Calculated properties

1. MoWPt4Ni3 [No. 8]: r²SCAN average distance between W and its 12 nearest neighbours 2.677 Å, average distance between Mo and its 12 nearest neighbours 2.683 Å
2. Nb2MoWPt2Al10 [Fmm2]: r²SCAN average distance between W and its 12 nearest neighbours 2.784 Å
3. Mo7W2Ir3Pt3Al9 [No. 1]: r²SCAN average distance between W and its 12 nearest neighbours 2.829 Å
4. ordered Mo0.25W0.75Pt [No. 42]: r²SCAN average distance between W and its 12 nearest neighbours 2.786 Å